DFT results

[r2SCAN] Al4PBi2Sb (space group P3m1), neutral P monovacancy (V_P), 32 atoms/cell: density of states within about 0.4 eV of the Fermi level = 0.139 states/eV per atom
[LDA] HfZrSe2Te2 (space group P-3m1), In substituting for Hf (In_Hf), sublattice concentration 1/4: density of states within about 0.4 eV of the Fermi level = 0.275 states/eV per atom
[revPBE] PdAu (space group R-3m), Cd substituting for Au (Cd_Au), +0.8% equibiaxial strain in (0001) ∥ cubic {111}, replacing 1 in every 16: density of states within about 0.4 eV of the Fermi level = 0.575 states/eV per atom
[r²SCAN+D3(BJ)-ATM] Ru11Rh (space group Amm2), neutral Ru monovacancy (V_Ru) (site 7 of 8), 36 atoms/cell: density of states within about 0.4 eV of the Fermi level = 0.858 states/eV per atom
[PBEsol] Ba2SrSi6 (space group P-1), neutral Sr monovacancy (V_Sr), 36 atoms/cell: density of states within about 0.4 eV of the Fermi level = 0.363 states/eV per atom
[r2SCAN] NaTh3 (space group Pm-3m), Zr substituting for Na (Zr_Na), sublattice concentration 1/8: density of states within about 0.4 eV of the Fermi level = 1.373 states/eV per atom
[r²SCAN+D3(BJ)] 1T-VS2 (space group P-3m1), P substituting for S, 1 in 18: density of states within about 0.4 eV of the Fermi level = 0.601 states/eV per atom
[MS2] HfTaNbC3 (space group I4mm), Mo substituting for Nb (Mo_Nb), sublattice concentration 1/5: density of states within about 0.4 eV of the Fermi level = 0.300 states/eV per atom